Simulation summary

[optB88-vdW//rev-vdW-DF2] fluorite-type niobium dihydride (Fm-3m) (remark: not checked against measurements): ΔHf(298 K) from Nb(s) and H₂(g, 1 bar), harmonic approximation = -0.211 eV/atom
[rev-vdW-DF2] CH₂CHCCH₂O adsorbate on Ru(10-11): shortest C–Ru bond length between adsorbate and surface = 2.05 Å, shortest H–Ru bond length between adsorbate and surface = 1.91 Å, shortest O–Ru bond length between adsorbate and surface = 2.08 Å, internal C-H bond length of the adsorbate = 1.17 Å, d_max(C-C) within the adsorbate = 1.51 Å, internal C-O bond length of the adsorbate = 1.44 Å
[HSE06 ΔSCF on r2SCAN geometries] amorphous oxide with a metal composition of In:Ga:Zn = 2:1:1, Zn atom (neighbours O at 1.93, 2.00 and 2.02 Å; H at 1.70 Å; nearest metal Zn at 2.72 Å; 1.7 Å from the defect) at an O vacancy holding one H (charge -1; as H on metal; the missing O was bonded to 1 In, 1 Ga and 1 Zn; nearest metals Zn at 1.9 Å, In at 2.2 Å, Ga at 2.4 Å, Ga at 3.0 Å and Ga at 3.4 Å) (remark: not checked against measurements; a learned potential made the glass; metals trap two of the electrons, and in HSE06 such forms are almost never as stable as charge +1; includes a lasting rearrangement of the glass; without the cell's charged background, about 0.2 eV higher per unit of positive charge): ΔBE(Zn 2p) relative to the Zn mean in the defect-free film = 0.22 eV
[HSE06] alpha-quartz silica (P3₂21), nearest-neighbor As_{Si}–B_{Si} pair, most stable configuration of each charge state (remark: not checked against measurements): ΔE^f (q = 0, hydrostatic, ΔV/V0 = -1.5%) = -41 meV, ΔE^f (q = 0, hydrostatic, ΔV/V0 = +1.5%) = 41 meV, strain-induced shift in formation energy under +2% in-plane biaxial strain on (001), charge state q = 0 = 106 meV, formation energy at -1% strain under [100] uniaxial stress relative to the unstrained crystal, charge state 0, energetically most favourable orientation = -44 meV, formation energy at +1% strain under [100] uniaxial stress relative to the unstrained crystal, charge state 0, energetically most favourable orientation = 11 meV
[r2SCAN+rVV10//rev-vdW-DF2] SiN(a) → N(a) + Si(a) dissociation step on the Ir(111) facet (remark: the same calculation in rev-vdW-DF2 missed its lab check): activation energy from the adsorbed reactant = 0.29 eV
[transition-state theory on r2SCAN+rVV10 (no better than guessing on published processes)] clean Ru(0001) compared with amorphous HfO₂ with an OH density of 6.7 nm⁻², initial uptake of HfI4 after the inhibitor butanal (100 Pa; a layer with a one-molecule gap in each cell wherever it stays), P_prec = 10 Pa (remark: this method missed its lab check on sticking probabilities; first steps on ideal surfaces, not a film's selectivity; one patch of a glass that a learned potential made; this approach missed its lab check on selectivity; uptake on HfO2 is rough; uptake on Ru(0001) may be too high): log10 of the uptake rate ratio of Ru(0001) to HfO₂ at 150 °C = 0.0, log10 of the uptake rate ratio of Ru(0001) to HfO₂ at 250 °C = 0.0, log10 of the uptake rate ratio of Ru(0001) to HfO₂ at 350 °C = 0.0
[r²SCAN] GaN (gallium nitride), Mg_{Ga} center: N_unpaired (q = 0) = 1, N_unpaired (q = -1) = 0.0
[r²SCAN] Ti substituting for Ru at the Σ5 (310)[001] symmetric tilt grain boundary in CsCl-type RuAl, substituting on the most open Ru site, one solute atom per 0.84 nm² (remark: not checked against measurements): energy change on moving the solute from a substitutional site in bulk RuAl to the segregation site = -1.50 eV
[r2SCAN-D4/SMD//B3LYP-D4] aqueous cleavage of the Si-H bond of Si-H at a corner of a ten-atom cage cut from silicon and capped with H, as on a (111) face (a cluster model of silicon) by F⁻, 3 added explicit waters, c(etchant) = 1 mol/L, along the associative path (remark: this method missed its lab check): effective activation Gibbs energy at 25 °C (maximum rise above the lowest preceding minimum, reactants included) = 130.1 kJ/mol, log10 of the Eyring rate constant per bond (s⁻¹) at 25 °C and 1 M etchant = -10.0
[PW6B95-D3(BJ)//ωB97X-D3(BJ)] the gas-phase addition MoOCl4 + BH3 → MoH(BH2O)Cl4 (remark: not checked against measurements; a species has a lower, rearranged form): enthalpy change from reactants to products at 298 K = -41.6 kJ/mol
[optB86b-vdW] a 5-layer stack of WS2 in AbA BcB CbC BaB AcA stacking, sites lettered from the bottom, anions in capitals (remark: not checked against measurements): avg. ESP at layer 2 atoms minus avg. ESP at layer 1 atoms (bottom-up numbering) = -49.8 mV, avg. ESP at layer 3 atoms minus avg. ESP at layer 2 atoms (bottom-up numbering) = -0.5 mV, avg. ESP at layer 4 atoms minus avg. ESP at layer 3 atoms (bottom-up numbering) = -57.2 mV, avg. ESP at layer 5 atoms minus avg. ESP at layer 4 atoms (bottom-up numbering) = -64.4 mV
[HISS] single N-for-O substitution in an amorphous oxide with cation composition In:Ga:Zn = 3:1:2 (remark: a learned potential made the glass; not checked against measurements, and a related check on crystals missed; the sites that gave a value needn't be typical): SD over sites of the energy of incorporation from ½N₂ into an existing oxygen vacancy (charge 0 before, -1 after, Fermi level at the conduction band edge) = 0.41 eV, SD over sites of the energy of incorporation from ½N₂ into an existing oxygen vacancy (charge +2 before, -1 after, Fermi level at the conduction band edge) = 1.11 eV
[LC-ωPBE-D3(BJ)/SMD//B3LYP-D4] oxidation of SiH₂(OH)-Si(GeH₃)₃ (a cluster analogue of SiGe) at its Si-Si linkage by H₂O₂ in aqueous media, 3 extra explicit H2O, [etchant] = 1 M, multistep oxidation pathway (remark: this method missed its lab check; the change with temperature is unreliable): log10 of the Eyring rate constant per bond (s⁻¹) at 80 °C and 1 M etchant = -6.7
[optB86b-vdW on r2SCAN geometries] hexagonal VN (vanadium nitride) (P-6m2), Ru_{V} center (remark: not checked against measurements): heat of solution of ruthenium (references: bulk Ru and bulk V) = 3.49 eV
[HISS] N3≡Si• dangling bond near the Si₃N₄/Al₀.₂₅Ga₀.₇₅N polar-face interfaces, 1.0 Å into the amorphous Si3N4 from interface 2, the N face, (000-1), of Al0.25Ga0.75N against Si3N4, total charge 0, reaction: Si• + H2O → Si-OH + H (remark: one path at one site in one model; the released atom ends up bonded, not free; not checked against measurements): relative energy of the initial state (zero: separated neutral dangling bond and H₂O gas molecule) = -0.09 eV, energy of the transition state with respect to the neutral dangling bond plus free H₂O = 1.23 eV, final-state energy relative to the isolated neutral dangling bond and gas-phase H₂O = 0.30 eV
[PBEsol] rhombohedral LiTaO₃ (lithium tantalate) (R3c), structure type LiNbO₃, tensile axis ∥ [10-10], other σij = 0: true stress σ at a tensile strain of 10% = 12.8 GPa, true stress σ at a tensile strain of 12.5% = 11.0 GPa
[HISS] O vacancy with added N near the amorphous HfO₂/amorphous In₂O₃ interface, within non-crystalline HfO₂, 5.4 Å from interface no. 1 (remark: one site in one model; a nearby site is lower; a lower state of another sort isn't counted; a lower structure may be missing; not checked against measurements): binding energy of N relative to a free N atom (positive if bound), Fermi level at the CBM of amorphous In₂O₃ = 4.98 eV
[r2SCAN on r2SCAN+rVV10 geometries] free-standing (100) slab of cubic (Fm-3m) ZrO₂ with 6 cation layers, uncovered surfaces, symmetry kept fixed (remark: not checked against measurements; keeps its phase only while its symmetry is held): surface formation energy (mean of both faces) = 2.41 J m⁻², excess energy over the monoclinic bulk crystal (space group P21/c) = 814.3 meV per cation, vacuum-level difference ΔE_vac between the two sides (absolute value) = 0.00 eV
[DLPNO-CCSD(T)/CBS//B3LYP-D4 plus ωB97M-V/SMD solvation] aqueous reaction H2O2 + H12Si6 (SMILES [SiH2]1[SiH2][SiH2][SiH2][SiH2][SiH2]1) → H2O + H12OSi6 (SMILES O1[SiH2][SiH2][SiH2][SiH2][SiH2][SiH2]1), undissociated solutes at 1 mol L⁻¹ in pure water, no explicit solvent molecules (remark: checked against only a few measurements): ΔrG(25 °C) = -483.4 kJ/mol
[transition-state theory on RPBE//r2SCAN+rVV10] Si(111) surface with all other surface sites capped by H, reaction SiH3Cl(g) → SiH3* + Cl* (dissociative adsorption) at two neighbouring top atoms (bare Si and bare Si), 1.15 nm² slab cell (remark: r2SCAN+rVV10 missed its lab check on barriers): log₁₀ of the rate of crossing the barrier from the gas, per free site, in s⁻¹, at p = 1 Torr and T = 400 °C = -1.0, log₁₀ of the rate of crossing the barrier from the gas, per free site, in s⁻¹, at p = 1 Torr and T = 600 °C = -0.2, log₁₀ of the rate of crossing the barrier from the gas, per free site, in s⁻¹, at p = 1 Torr and T = 800 °C = 0.3, log₁₀ of the rate of crossing the barrier from the gas, per free site, in s⁻¹, at p = 1 Torr and T = 1000 °C = 0.7
[scalar-relativistic r2SCAN] isolated neutral Li–Ti atom pair, state: lowest found, energy reference: free atoms (remark: not checked against measurements; r2SCAN's free Ti atom has a configuration that isn't the lowest in CCSD(T)): interaction energy at a separation of 0.5 Å = 186.7 eV, interaction energy at a separation of 0.6 Å = 114.2 eV, interaction energy at a separation of 0.7 Å = 73.07 eV, interaction energy at a separation of 0.8 Å = 47.04 eV, interaction energy at a separation of 0.9 Å = 30.07 eV, interaction energy at a separation of 1 Å = 19.25 eV
[r2SCAN-D4//ωB97X-D3(BJ)] gas-phase dissociative electron attachment e⁻ + Sn(OMe)2 → Sn(OMe) + OCH3⁻ (remark: not checked against measurements): thermochemical threshold Eth(0 K) = 1.98 eV
[r2SCAN+rVV10] Si(OEt)4 adsorbed on Si0.5Ge0.5(100)-(2×1), with one Cl on each dimer atom, intact molecule, surface coverage 0.82 nm^-2 (remark: one random arrangement of the alloy): net QTAIM charge of the adsorbate = 0.01 e, change in vacuum level on adsorption = -0.16 eV
[r2SCAN+rVV10] parallel-plate capacitor of wurtzite-type GaN(0001) with both Ag(111) plates grounded, 8 cation layers, fcc silver pseudomorphic to the film, single ferroelectric domain, abrupt junctions (remark: this method missed its lab check; includes any change in the interface's bonding): ferroelectric modulation of the electron barrier height (polarisation away from minus towards the electrode) = 0.87 eV, change in electron barrier height on polarisation reversal (away from the electrode minus towards it, rescaled to a thick film) = 0.90 eV, eff. screening length = 0.030 Å
[HSE06 on r2SCAN geometries] amorphous InGaZnO4 of low density (5.24 g/cm³), O atom (bonded to 2 In, 1 Ga and 1 Zn; 3.05 Å from the defect) at an O vacancy holding one H (charge -1; as H on metal; the missing O was bonded to 2 Ga and 1 Zn; nearest metals Ga at 1.4 Å, Ga at 1.4 Å, Zn at 1.9 Å, Ga at 3.8 Å and In at 3.8 Å) (remark: such values missed their lab check; a learned potential made the glass; metals trap two of the electrons, and in HSE06 such forms are almost never as stable as charge +1): C_Q(¹⁷O) = -2.77 MHz
[r2SCAN+rVV10] wurtzite AlN co-doped with Ca (16.7% of cation sites) and Zr (16.7% of cation sites), (0001) thin film under 0% biaxial strain, one quasirandom Al₃₂Ca₈Zr₈N₄₈ supercell, monodomain state (remark: this method missed its lab check): out-of-plane d33,f of a substrate-clamped film = 8.17 pm/V
[transition-state theory with Eckart tunneling on ωB97M-V//ωB97X-D3(BJ)] homogeneous gas reaction MoO₂Br₂ + CH₄ → Mo(CH₃O)(OH)Br₂ (addition route) (remark: not checked against measurements; needs a change of spin, so may be far slower; may be far slower at low pressure; a path in another spin may be far faster): log10 of the high-pressure-limit rate constant (cm³ molecule⁻¹ s⁻¹) for the singlet pathway at 100 °C = -61.1, log10 of the high-pressure-limit rate constant (cm³ molecule⁻¹ s⁻¹) for the singlet pathway at 200 °C = -51.0, log10 of the high-pressure-limit rate constant (cm³ molecule⁻¹ s⁻¹) for the singlet pathway at 300 °C = -44.3, log10 of the high-pressure-limit rate constant (cm³ molecule⁻¹ s⁻¹) for the singlet pathway at 400 °C = -39.6
[PBEsol] Al- and Ta-codoped o-Hf₀.₅Zr₀.₅O₂ (Pca2₁), Al at 12.5% and Ta at 12.5% of the cation sublattice, at zero stress, one Hf₁₂Zr₁₂Al₄Ta₄O₆₄ SQS realization, spatially uniform switching, roles of polar and spacer layers exchanged (remark: not checked against measurements): barrier height for polarization switching = 25.3 meV per formula unit, reaction energy of polarization switching, E_final − E_initial, without dopant rearrangement = 8.3 meV per formula unit, Ps = ΔP/2 along the c axis = 38.7 μC/cm²
[r²SCAN] wurtzite Al0.83Sc0.17N with Lu on 12.5% of the cation sites, stress-free, one quasi-random Al34Sc8Lu6N48 cell: static dielectric tensor component ε11 = ε22 at constant strain (3 ∥ c) = 9.22, static dielectric tensor component ε33 at fixed strain = 12.34
[r2SCAN + T-matrix and Boltzmann transport] bixbyite In2O3 (Ia-3), Er on In's site, C2-symmetric In site, neutral, 1e20 defects/cm³ (remark: this method missed its lab check): average phonon-defect relaxation rate 1/τ at 0.5 THz, mass mismatch only = 0.0033 ns⁻¹, average phonon-defect relaxation rate 1/τ at 1 THz, mass mismatch only = 0.057 ns⁻¹, average phonon-defect relaxation rate 1/τ at 1.5 THz, mass mismatch only = 0.34 ns⁻¹, average phonon-defect relaxation rate 1/τ at 2 THz, mass mismatch only = 1.5 ns⁻¹, average phonon-defect relaxation rate 1/τ at 3 THz, mass mismatch only = 12 ns⁻¹, average phonon-defect relaxation rate 1/τ at 4 THz, mass mismatch only = 17 ns⁻¹
[transition-state theory on r2SCAN+rVV10] bare Mo(110), reaction Mo(NMe2)4 → Mo(NMe2)3* + NMe2* (Mo(NMe2)4 = tetrakis(dimethylamido)molybdenum) at a full inhibitor layer of acetylacetone (enol) (bound by Hacac → C5H7O2* + ½ H2; 3.3 per nm²), 1.54 nm² cell, gas at 10 Pa (remark: not checked against measurements; from a constrained structure, not a true saddle; the inhibitors move aside, over an unknown barrier; with estimated vibrations): log10 of the prefactor of the reaction from the adsorbed state in s⁻¹ at 250 °C = 9.4, common logarithm of the forward reaction rate coefficient (per second, from the adsorbed state) at 250 °C = -38.2
[HSE06] interstitial O₂ molecule in Ga₂O₃ (amorphous), void-adjacent site where it sits as triplet O₂ in charge state 0, neither O bonded to a metal (remark: a learned potential made the glass; not checked against measurements, and a related check on crystals missed; one site in one model): effective correlation energy U_eff = 0.37 eV